Crystal  Space group  Case  Theory  Calculated E_gap [eV]
BaIn4Sb2  C2/m  -  mTASK  0.00
Au2NiZn2  C2/m  (001) face, 15.9 Å thick layer  DFT-LDA  0.00
Pb5SSe2Te2  I4mm  (010) face, 9.3 Å thick layer  HISS  1.25
PtTeSe3S  P1  -  hybrid DFT (HSE06)  0.51
SbSiTi  P4/nmm  (100) face, 10.8 Å thick layer  r²SCAN+D3(BJ)-ATM  0.00
Ag2Sn  I4/mmm  (100) face, 7.3 Å thick layer  hybrid DFT (HSE06)  0.00
BeSeTe2Zn2  P3m1  -  hybrid DFT (HSE06)  1.82
Cl2PtS2  C2/m  two-dimensional crystal, 2-layer stack  rVV10  0.76